Simulation summary

Within r2SCAN+rVV10, CoCp2 adsorbed on Ir(111), with a quarter layer of O in fcc hollows (2×2) (molecularly adsorbed at 0.98 per nm²) is found to have a deformation energy of the surface of 0.05 eV, an adsorbate deformation energy of 0.20 eV, an adsorbate-surface interaction energy E_int at the adsorbed geometry of -2.12 eV and a nonlocal dispersion contribution to the adsorption energy of -0.66 eV.
SiFI adsorbed at the (011) face of IrSi with Si termination (axis convention b < a < c) was studied in optB88-vdW//rev-vdW-DF2 (remark: the same calculation in rev-vdW-DF2 missed its lab check), where its formation energy referenced to gas-phase HF, SiH4, HI and H2 equals -3.69 eV.